DFT results

hcp Ru twin boundary with twin plane (43-71) by r²SCAN => smallest distance between two Ru atoms 2.32 Å
diamond cubic silicon (space group Fd-3m, #227), F_i-C_i pair, charge 0, spin 1/2, about Cs symmetry, nucleus: Si with 4 Si at 2.34 to 2.36 Å, 3.32 Å from the atom with the most spin, mean of 2 alike by DD-PBE0 on HSE06 geometries (remark: sensitive to the k-mesh) => spin density integrated over the atom's Voronoi cell 0.033 electrons
a-SiO2 with OH coverage of 4.1 nm⁻², O atom (in H3OSi; bonded to H and Si; accepting an H bond from O, donating an H bond to O) of the adsorbed product of the step O-SiH2I* + H2O → O-SiH2(OH)* + HI (earlier: SiH2I2 binds at O-H and loses I as HI), surface coverage 0.69 nm⁻² by r2SCAN ΔSCF on r2SCAN+rVV10 geometries (remark: its lab check passed, but had no case like this; one small patch, and a learned potential made the glass; the surface is metastable, as it has a lower form; the product may have lower forms) => EB(O 1s) (adsorbate-free surface E_vac = 0, calibrated to one experimental line) 538.38 eV, O 1s CLS relative to the substrate component 0.17 eV, initial-state O 1s chemical shift referenced to the substrate signal -0.23 eV, final-state (screening) contribution to the O 1s binding energy shift from the substrate line 0.40 eV
In2O3 in the amorphous state, O atom (neighbours In at 2.03 Å (which has 4 O), In at 2.08 Å (6 O), In at 2.09 Å (5 O); 2.72 Å from the defect) at an O vacancy holding one H (charge +1; as H on metal; the missing O was bonded to 4 In; nearest metals In at 2.0 Å, In at 2.1 Å, In at 2.4 Å, In at 2.4 Å and In at 3.7 Å) by r²SCAN (remark: not checked against measurements; a learned potential made the glass; without the cell's charged background, about 0.2 eV higher per unit of positive charge; with the core hole its sign may differ) => O 1s binding energy shift in the initial-state approximation, relative to the O mean in the pristine film 0.00 eV, initial-state chemical shift of the O 1s XPS binding energy from the same atom's defect-free value 0.49 eV
gaseous CdCl2, name: cadmium dichloride by ωB97M-V//ωB97X-D3(BJ) (remark: not checked against measurements) => ionization energy (adiabatic) 11.35 eV, EA_vert 0.47 eV, adiabatic electron affinity (AEA) 1.49 eV, vertical photodetachment energy of the anion 2.57 eV
Pt in place of one W atom in the top plane of the W(110) surface by r2SCAN+rVV10 on rescaled rev-vdW-DF2 geometries (remark: the same calculation in rev-vdW-DF2 missed its lab check on pure metals) => Pt-for-W substitution energy vs. solid platinum and tungsten -0.81 eV, segregation energy E_seg with respect to the same type of site at a depth of 4.4 Å (negative if this site is favoured) -1.78 eV
InGaZnO4 in the amorphous state, Zn atom (bonded to 4 O at 1.92 to 2.12 Å), sample 4, generated by quenching, no defect introduced by LAK on r2SCAN geometries (remark: such values missed their lab check; a learned potential made the glass) => C_Q(⁶⁷Zn) 27.9 MHz
gas-phase ion-pair formation e⁻ + TiEt → Ti⁺ + C2H5⁻ + e⁻ by B2GP-PLYP-D3(BJ)//ωB97X-D3(BJ) (remark: not checked against measurements) => thermodynamic threshold energy at 0 K 8.90 eV
amorphous Si3N4 surface with 4.3 NH2 and 4.3 NH groups per nm² after MoO2Br2 reacts with N-H* to form N-MoO2Br* and release HBr, reaction MoO2Br* + H2 → MoHO2* + HBr, supercell area of 1.16 nm² by optB88-vdW//r2SCAN+rVV10 (remark: not checked against measurements; its edge-sharing tetrahedra may be unusually reactive; one patch of a glass that a learned potential made; the adsorbed by-product has given its proton to another atom; the precursor's own reaction is doubtful; the slab has a lower form) => ΔEr for forming the adsorbed products from the non-interacting reactants 0.59 eV, energy cost of desorbing the volatile by-product 0.85 eV
dissociation of NH2* into NH* and H* on Si-terminated hexagonal MoSi2(10-11) by RPBE//rev-vdW-DF2 (remark: not checked against measurements) => ΔrE for separately adsorbed species 0.23 eV
Pd3Bi (space group Pmma, #51), DFT structure at the r2SCAN level, a axis longest and c shortest by HSE => areal ballistic conductance for transport normal to the (001) plane 0.468 ×10¹⁵ S/m², areal ballistic conductance for transport normal to the (100) plane 0.376 ×10¹⁵ S/m², areal ballistic conductance for transport normal to the (010) plane 0.332 ×10¹⁵ S/m², areal ballistic conductance for transport normal to the (110) plane 0.345 ×10¹⁵ S/m², areal ballistic conductance for transport normal to the (101) plane 0.460 ×10¹⁵ S/m², areal ballistic conductance for transport normal to the (011) plane 0.407 ×10¹⁵ S/m²
loss of one N atom from adsorbed CH3N to the surface, forming CH3* and N*, on Si-terminated CoSi2(111) by harmonic transition-state theory on RPBE//rev-vdW-DF2 (remark: the surface itself rearranges; a lower minimum than the products' lies just after the saddle) => common logarithm of the rate constant of the back reaction in s⁻¹ per site, at 300 °C and unit coverages -4.1